Simulation summary

Al4P2AsSb (I-4); DFT-r2SCAN (remark: doubtful); me* 0.28 m_e